{"formula": "ordered Ga0.75Al0.25Sb", "sg": "P-4m2, tetragonal", "xc": "PET-OMat-S (machine-learned potential)", "volume [Å³ per atom]": 30.1}
{"formula": "Co4Ni", "sg": "Immm, orthorhombic", "xc": "DFT (PBEsol)", "density of states within about 0.2 eV of the Fermi level [states/eV per atom]": 1.095, "spin polarisation near the Fermi level [%]": -72.20, "largest spin moment on one atom [μB]": 1.683}
{"formula": "In4NP3", "sg": "P-4m2, tetragonal", "xc": "SG4", "formation energy [eV per atom]": -0.01}
{"formula": "Cu2InGaSe2S2", "sg": "Fmm2, orthorhombic", "xc": "r2SCAN+SOC", "mean electron effective mass [electron masses]": 0.09}
{"formula": "Au2ZnAsS4", "sg": "I-42m, tetragonal", "xc": "WC", "density of states within about 0.2 eV of the Fermi level [states/eV per atom]": 0.384}
{"formula": "Hf4IrAu", "sg": "P4/mmm, tetragonal", "case": "+1% [001] uniaxial strain", "xc": "PET-OMat-S (machine-learned potential)", "lowest optical phonon at the zone centre (negative if imaginary) [cm⁻¹]": 61.04}
{"formula": "LaMn2AlGaC", "sg": "P4mm, tetragonal", "xc": "DFT (r2SCAN)", "highest zone-centre vibration of the computed cell [cm⁻¹]": 491.2}
{"formula": "FeRuRhGe", "sg": "F-43m, cubic", "xc": "MS-PBEl", "net magnetic moment [μB per atom]": 1.11}